Simulation summary

step in which adsorbed Mo(CH₃)Cl₃ and adsorbed H react to give adsorbed MoCl₃ and adsorbed CH₄ on Mo(110) by harmonic transition-state theory on RPBE//rev-vdW-DF2 (remark: a bond is so stretched that an adsorbate may be little more than its pieces; probably too high; only an estimate, as no saddle converged; further bonds break past the saddle) -> log10 of the forward rate constant in s⁻¹ (200 °C, per site at unit coverages) -0.6, log10 of the forward rate constant in s⁻¹ (300 °C, per site at unit coverages) 2.0, log10 of the forward rate constant in s⁻¹ (400 °C, per site at unit coverages) 3.9
RhCl(PF₃)₂(a) + AlH₂(a) → Rh(PF₃)₂(a) + AlH₂Cl(a) on a Rh(111) surface by harmonic transition-state theory on rev-vdW-DF2 (remark: this method missed its lab check on barriers; a bond is so stretched that an adsorbate may be little more than its pieces) -> log10 of the forward rate constant in s⁻¹ (200 °C, per site at unit coverages) 11.0, log10 of the forward rate constant in s⁻¹ (300 °C, per site at unit coverages) 11.3, log10 of the forward rate constant in s⁻¹ (400 °C, per site at unit coverages) 11.5, log10 of the backward rate constant in s⁻¹ (300 °C, per site at unit coverages) 4.6